DFT results

| crystal | case | functional | remark | base-10 logarithm of the per-site net rate in s⁻¹ at 150 °C, assuming no competing reactions | base-10 logarithm of the per-site net rate in s⁻¹ at 250 °C, assuming no competing reactions | base-10 logarithm of the per-site net rate in s⁻¹ at 350 °C, assuming no competing reactions |
|---|---|---|---|---|---|---|
| a-SiO2 (4.1 OH/nm²) | reaction O-H* + Mo(NtBu)2(NMe2)2 → O-Mo(NtBu)2(NMe2)* + HNMe2 (Mo(NtBu)2(NMe2)2 = bis(tert-butylimido)bis(dimethylamido)molybdenum) at a full inhibitor layer of bis(dimethylamino)dimethylsilane (bound by SiMe2(NMe2)2 + H* → SiC4H12N* + C2H7N; 2.1 per nm²), less one molecule per cell,, 1.45 nm² cell, gas at 10 Pa | transition-state theory on ωB97M-V//r2SCAN+rVV10 | not checked against measurements; from a constrained structure, not a true saddle; one patch of a glass that a learned potential made; the reference layer relaxed to a lower form; the slab has a lower form; with estimated vibrations | -0.8 | -2.2 | -3.1 |